orthorhombic yttrium cobaltite by r2SCAN → density 6.37 g/cm³, energy above competing phases -10 meV/atom
Cs$_2$SnOSe$_2$ (space group C2/m) by r²SCAN+rVV10 → density 4.37 g/cm³, cohesive energy 3.55 eV/atom
RbSc$_2$F$_7$ (space group I4/mmm) by r²SCAN+rVV10 → density 3.90 g/cm³, energy above competing phases 100 meV/atom, cohesive energy 5.55 eV/atom
KIr$_4$B$_4$ (space group P4$_2$/n) by r2SCAN → density 12.19 g/cm³, cohesive energy 6.31 eV/atom, states at Fermi level 0.315 per eV per atom
MnCrAsO$_6$ (space group P4$_2$nm) by r²SCAN+U → density 5.45 g/cm³
ScNiP (space group P-6m2) by r2SCAN → density 5.03 g/cm³, cohesive energy 5.28 eV/atom, states at Fermi level 0.46 per eV per atom
K$_2$AgFeF$_6$ (space group Fm-3m) by r²SCAN+U → density 3.75 g/cm³, energy above competing phases 17 meV/atom
Be$_3$(BO$_3$)F$_3$ (space group Cmc2$_1$) by r2SCAN → density 1.84 g/cm³
ordered Rb$_{0.5}$Na$_{0.5}$VO$_3$ (space group P-1) by r2SCAN → density 3.14 g/cm³, energy above competing phases 22 meV/atom, cohesive energy 5.32 eV/atom
lithium manganate (space group P2/m) by r²SCAN+U → density 4.19 g/cm³, energy above competing phases 48 meV/atom; vs observed: LiMn2O4 (Fd-3m): density 4.31 g/cm³
Mn$_5$Rh$_7$Te$_2$ (space group R-3m) by r2SCAN → density 9.81 g/cm³, energy above competing phases 26 meV/atom, cohesive energy 4.58 eV/atom, states at Fermi level 0.25 per eV per atom
K$_4$Na$_2$Ir$_2$O$_7$ (space group C2/m) by r2SCAN → density 4.47 g/cm³, energy above competing phases 36 meV/atom, cohesive energy 4.00 eV/atom
BaCo$_2$Ga$_9$ (space group P6/mmm) by r2SCAN → density 6.98 g/cm³, cohesive energy 3.42 eV/atom, states at Fermi level 0.139 per eV per atom
K$_2$AgAuCl$_6$ (space group C2/m) by r²SCAN+rVV10 → density 3.72 g/cm³, energy above competing phases 3 meV/atom, cohesive energy 2.96 eV/atom
vacancy-ordered double perovskite Cs2PdI6 by r2SCAN → density 4.93 g/cm³, energy above competing phases -18 meV/atom, cohesive energy 2.38 eV/atom
SrMgMn$_2$Ge$_2$ (space group P4/nmm) by r2SCAN → density 4.84 g/cm³, energy above competing phases 45 meV/atom, cohesive energy 3.36 eV/atom, states at Fermi level 0.21 per eV per atom